AgIn2SbTe2 [I-4m2, tetragonal] by r²SCAN+rVV10 → shear modulus 16 GPa, elastic modulus (E) 43 GPa
BeO [P42/mnm] by evGW0 from r²SCAN → minimum direct band gap (evGW0) 11.11 eV [experiment: BeO (wurtzite, P63mc): band gap = 10.5 eV (approximate value)]
InGaP2 [P-4m2, tetragonal] by TASK → calculated TASK lowest direct band gap minus fundamental band gap 0.00 eV
L12 Cu3Ag [Pm-3m] by DFT-r2SCAN → electron–phonon coupling constant times mean square phonon energy 46 meV², logarithmic moment ω_log of the Eliashberg spectral function at the r2SCAN level, after any spin-orbit correction 15.0 meV